Computed values

OH-terminated wz-CoO(0001), 5.7 bridge-bonded OH per nm², a model for cobalt's native oxide, full inhibitor layer of aniline (bound by aniline + OH* → C6H6N* + H2O), 3.6 molecules per nm² in a 1.40 nm² surface cell by r2SCAN+rVV10 => mean length of the N-Co bonds to the surface 2.02 Å, mean length of the C-Co bonds to the surface 2.29 Å, mean Bader charge of a molecule's largest adsorbed fragment -0.61 e, change in the cell's dipole moment from the uninhibited surface (positive if its positive end points outward) 0.05 e Å